Calculated properties

At the ωB97M-V//ωB97X-D3(BJ) level, gaseous Mn(EtCp)2 (name: bis(ethylcyclopentadienyl)manganese) (remark: a ground state's spin is unsure) shows an energy of the optimised cation relative to the vertically ionised molecule of -0.01 eV and an energy change on structural relaxation of the anion after vertical electron attachment of -0.12 eV.

At the ωB97M-V//ωB97X-D3(BJ) level, gaseous Ge(dmamp)2 (name: bis(1-dimethylamino-2-methyl-2-propoxo)germanium) shows an energy of the optimised cation relative to the vertically ionised molecule of -0.89 eV.

At the ωB97M-V//ωB97X-D3(BJ) level, gaseous AlMe3(OH2) (name: aquatrimethylaluminium) shows an energy of the optimised cation relative to the vertically ionised molecule of -1.06 eV.

According to ωB97M-V//ωB97X-D3(BJ), gaseous Cu(allyl) (name: (allyl)copper) has an energy of the optimised cation relative to the vertically ionised molecule of -0.49 eV and an anion energy change on relaxation from the neutral geometry (with rearrangement) of -0.03 eV.

According to ωB97M-V//ωB97X-D3(BJ), gaseous ZnEt2(py) (name: diethyl(pyridine)zinc) has an energy of the optimised cation relative to the vertically ionised molecule of -0.90 eV.

At the ωB97M-V//ωB97X-D3(BJ) level, gaseous AlMe2(NHtBu) (name: (tert-butylamido)dimethylaluminium) shows an energy of the optimised cation relative to the vertically ionised molecule of -0.55 eV.

According to ωB97M-V//ωB97X-D3(BJ), gaseous SiF3(acac) (name: (acetylacetonato)trifluorosilane) has a change in cation energy upon geometry optimization from the neutral structure (cation rearranges) of -0.56 eV and an energy change on structural relaxation of the anion after vertical electron attachment of -0.38 eV.

At the ωB97M-V//ωB97X-D3(BJ) level, gaseous InMe2(iBu) (name: isobutyldimethylindium) shows an energy of the optimised cation relative to the vertically ionised molecule of -1.02 eV.